SiH3 adsorbed on the mixed cobalt/silicon-terminated (100) face of CoSi already covered with 6.8 CH3 species per square nanometer, supercell area of 1.17 nm² by rev-vdW-DF2 (remark: this method missed its lab check on clean surfaces) => reaction energy of formation from gaseous SiH4 and gaseous H2 -0.63 eV, ΔE_ads relative to the clean surface (positive = weaker adsorption) 0.58 eV
SiCl adsorbate on Si-terminated Mo3Si(110) bearing 14.8 F atoms nm⁻², supercell area of 1.35 nm² by rev-vdW-DF2 (remark: this method missed its lab check on clean surfaces; the surface itself rearranges; the layer rearranges into a higher form than its reference, and a lower one may exist; the layer has a lower arrangement that the search missed; may include a further rebuilding of the surface) => formation energy referenced to gas-phase SiH4, HCl and H2 -0.69 eV
C2H5 adsorbed on the MeCp-precovered Rh(111) surface (1.9 MeCp/nm²), supercell area of 1.57 nm² by RPBE//rev-vdW-DF2 (remark: the same calculation in rev-vdW-DF2 missed its lab check on clean surfaces) => reaction energy of formation from gaseous CH4 and gaseous H2 1.94 eV
interstitial O near the interface of orthorhombic Hf0.5Zr0.5O2(100) on amorphous Al2O3, 2.4 Å into the amorphous Al2O3 from interface 1, bonded to 4 Al at charge 0, bonded to 3 Al at charge -2, Fermi level at the VBM of orthorhombic Hf0.5Zr0.5O2, against O2 molecules by HISS (remark: one site in one model; not checked against measurements) => ΔEf, charge state 0 0.91 eV
Cl interstitial in amorphous InGaZnO4, at a site where it rests at charge -1 as a chloride ion, with Cl bonded to Zn at 2.39 Å, Ga at 2.57 Å, In at 2.57 Å, Fermi level at the conduction band minimum, against ½Cl2 by DD-PBE0 (remark: a learned potential made the glass; not checked against measurements; one site in one model) => ΔEf (charge -1) -0.22 eV
interstitial Zn near the amorphous-SiO2-on-amorphous-InGaZnO4 interface (model 2), 0.7 Å into the amorphous SiO2 from interface 1, bonded to 4 O at charge +2, bonded to 4 O at charge 0, Fermi level at the VBM of amorphous InGaZnO4, against hcp Zn by HISS (remark: one site in one model; includes a wider rearrangement of the stack; a hybrid's energy for a metal is a doubtful reference; not checked against measurements) => ΔEf, charge state +2 -6.57 eV, ΔEf, charge state 0 -0.01 eV
hydrogen at an interstitial site near the junction of monoclinic-phase ZrO2(001) and amorphous SiO2, 0.4 Å from interface 1 on the amorphous SiO2 side, Fermi level at the monoclinic ZrO2 VBM, H2 molecules as reference, 1 O neighbours (q = +1), 2 Zr neighbours (q = -1) by r²SCAN (remark: one site in one model; its depth differs with its charge; not checked against measurements) => ΔEf, charge state -1 3.98 eV
H interstitial near the a-SiO2/β-Ga2O3(-201) interface, 5.2 Å into the β-Ga2O3 from interface 1, bonded to 1 O at charge +1, bonded to 1 Ga at charge -1, Fermi level at the VBM of β-Ga2O3, against H2 molecules by r²SCAN (remark: one site in one model; not checked against measurements) => ΔEf, charge state -1 3.97 eV